DFT results

Task: estimate the SevenNet-0 (machine-learned potential) result for a (010) slab of MgMnS2 (Cm, #8) (5.5 Å film) (remark: not the ground state).
Answer: surface energy 0.49 J/m2

Q: What does MACE-MPA-0 (machine-learned potential) give for the (100) surface of VCrPt4 (C2/m) (12.6 Å film) (remark: not the ground state)?
A: The surface energy is 2.04 J/m2.

Task: estimate the revPBE result for a (11-20) slab of lithium aluminum disulfide (P3m1, #156) (11.3 Å film) (remark: doubtful: it includes the strain energy of another functional's geometry).
Answer: surface energy 0.14 J/m2

Task: estimate the PET-OMat-S+D3(BJ) (machine-learned potential) result for a (010) slab of ordered Mg0.25Zn0.75O (Amm2, #38) (11.9 Å film).
Answer: surface energy 2.79 J/m2

Task: estimate the r²SCAN+rVV10 result for a (110) slab of TaWMo2 (Fm-3m, #225) (4.5 Å film) (remark: doubtful: it includes the strain energy of another functional's geometry).
Answer: surface energy 3.33 J/m2

Q: What does PBE give for a (100) slab of InAl6 (C2/m, #12) (4.7 Å film) (remark: doubtful: it includes the strain energy of another functional's geometry)?
A: The surface energy is 0.77 J/m2.

Q: What does PBEsol give for a (100) slab of Ge3C (P-4m2, #115) (16.3 Å film)?
A: The surface energy is 0.63 J/m2.

Task: estimate the PET-OMAD-S (machine-learned potential) result for the (100) surface of RuPtGeSi (P21) (9.6 Å film).
Answer: surface energy 1.01 J/m2

Task: estimate the LDA result for a (110) slab of NbCoPb (F-43m, #216) (10.6 Å film) (remark: doubtful: it includes the strain energy of another functional's geometry).
Answer: surface energy 2.20 J/m2

Task: estimate the revPBE result for a (001) slab of PdAg2 (Immm, #71) (17.3 Å film) (remark: doubtful: it includes the strain energy of another functional's geometry).
Answer: surface energy 0.81 J/m2

Task: estimate the vdW-DF2 result for a (001) slab of epsilon-FeSi-type nickel monosilicide (6.7 Å film) (remark: doubtful: it includes the strain energy of another functional's geometry).
Answer: surface energy 0.33 J/m2

Q: What does PET-MAD-S 1.6 (machine-learned potential) give for a (10-10) slab of wurtzite copper monochloride (P6_3mc, #186) (6.6 Å film)?
A: The surface energy is 0.08 J/m2.

Task: estimate the PET-OMat-S (machine-learned potential) result for a (11-20) slab of ordered CdSe0.5Te0.5 (P3m1, #156) (6.7 Å film).
Answer: surface energy 0.19 J/m2

Task: estimate the PET-OMAD-S (machine-learned potential) result for a (110) slab of LiSc2Pt (Fm-3m, #225) (4.6 Å film).
Answer: surface energy 1.18 J/m2

Task: estimate the r2SCAN result for a (001) slab of Pt2Mo-type VNi2 (14.8 Å film) (remark: doubtful: it includes the strain energy of another functional's geometry).
Answer: surface energy 2.99 J/m2

Q: What does PBE give for a (110) slab of B2 iron monoaluminide (10.1 Å film) (remark: doubtful: it includes the strain energy of another functional's geometry)?
A: The surface energy is 1.91 J/m2.

Task: estimate the PET-OMAD-S (machine-learned potential) result for a (110) slab of niobium monophosphide (I4_1md, #109) (10.6 Å film).
Answer: surface energy 2.38 J/m2

Q: What does MEAM (force field) give for the (100) surface of CoFe (Cmmm) (6.9 Å film)?
A: The surface energy is 2.45 J/m2.

Q: What does PBEsol give for a (11-20) slab of ordered In0.5Ga0.5Sb (P3m1, #156) (8.9 Å film)?
A: The surface energy is 0.40 J/m2.

Q: What does LDA give for a (110) slab of cadmium monoxide (F-43m, #216) (9.0 Å film) (remark: doubtful: it includes the strain energy of another functional's geometry)?
A: The surface energy is 1.11 J/m2.
As measured, CdO (Fm-3m) has a mean surface energy of 0.5 J/m² (rough surface enthalpy from heat of dissolution of powder, heat of solution calorimetry).

Q: What does EAM (force field) give for a (11-20) slab of PtAu (R-3m, #166) (4.2 Å film)?
A: The surface energy is 0.90 J/m2.

Q: What does LDA give for a (100) slab of ThCu2Si2 (I4/mmm, #139) (8.2 Å film) (remark: doubtful: it includes the strain energy of another functional's geometry)?
A: The surface energy is 1.92 J/m2.

Task: estimate the PBE result for a (001) slab of PtPdSe4 (P2_1/c, #14) (11.8 Å film) (remark: doubtful: it includes the strain energy of another functional's geometry).
Answer: surface energy 0.52 J/m2

Task: estimate the revPBE+D3(BJ) result for a (100) slab of MgAg3 (I4/mmm, #139) (10.2 Å film) (remark: doubtful: it includes the strain energy of another functional's geometry).
Answer: surface energy 1.81 J/m2

Q: What does PBE give for a (100) slab of Sr2LaTaAs4 (C2/m, #12) (21.4 Å film)?
A: The surface energy is 1.07 J/m2.

Task: estimate the PBEsol result for the (001) surface of FeAs4 (C2/c) (14.8 Å film) (remark: doubtful).
Answer: surface energy 0.72 J/m2

Q: What does PET-OMat-S (machine-learned potential) give for a (10-10) slab of alpha-aluminium trifluoride (7.1 Å film)?
A: The surface energy is 0.85 J/m2.

Task: estimate the PET-OMat-S (machine-learned potential) result for a (10-11) slab of hcp copper (3.9 Å film).
Answer: surface energy 1.54 J/m2
Experiment gives Cu (Fm-3m) a mean surface energy of 1.67 J/m² (near melting point).

Q: What does PBEsol give for the (010) surface of BaAg2HfO4 (C2/m) (8.5 Å film)?
A: The surface energy is 0.51 J/m2.

Task: estimate the PET-OMat-S (machine-learned potential) result for the (11-20) surface of TiNiSi4 (R-3m) (3.6 Å film).
Answer: surface energy 1.42 J/m2

Q: What does PET-MAD-S 1.6 (machine-learned potential) give for a (100) slab of ordered Ta0.5Nb0.5N (Imm2, #44) (7.4 Å film)?
A: The surface energy is 3.38 J/m2.

Q: What does PBEsol give for a (110) slab of rock-salt cadmium monosulfide (9.5 Å film)?
A: The surface energy is 0.74 J/m2.